## gas-phase reaction MoOCl$_{3}$I + HI → MoOCl$_{2}$I$_{2}$ + HCl
ωB97X-D3(BJ) results
activation entropy at 298 K and 1 bar (from separated reactants, singlet path): -159.4 J/(mol K)
zero-point contribution to the activation enthalpy (from separated reactants, singlet path): 0.1 kJ/mol

## Ni$_{3}$Si [Pm$\bar{3}$m, #221], Bi dissolved, rich limits set by the pure elements or spontaneous vacancies, ignoring other compounds
PBEsol on r2SCAN geometries results
remark: the same calculation in r2SCAN missed its lab check; this route is in doubt
equilibrium activation energy of diffusion by Ni vacancies, from its most stable site (Ni-rich): 5.09 eV
equilibrium activation energy of diffusion by Ni vacancies, from its most stable site (Si-rich): 1.58 eV